Calculated properties

We ran MACE-MPA-0 (machine-learned potential) on Mg4InSb [R-3m] and found that its bulk modulus is 39 GPa.
When FePdSi2Zr [I-4m2] is calculated with PET-OMat-S (machine-learned potential), the bulk modulus is 166 GPa.
When InGa2Al2As5 [R3m] is calculated with MACE-MPA-0 (machine-learned potential), the bulk modulus is 66 GPa.
We ran PBE+D3(BJ) on Sn3PbO4 [I4mm] and found that its bulk modulus is 40 GPa.
When Ag2Au3Sr [Cmmm] is calculated with PET-OMAD-S (machine-learned potential), the bulk modulus is 92 GPa.
We ran SevenNet-l3i5 (machine-learned potential) on Co2Si3Ti3 [Cmcm] and found that its bulk modulus is 169 GPa.
We ran SevenNet-l3i5 (machine-learned potential) on AlAsGa2Sb2 [P3m1] and found that its bulk modulus is 42 GPa.
When SiGe5N8 [I-4] is calculated with DFT (PBE), the bulk modulus is 193 GPa.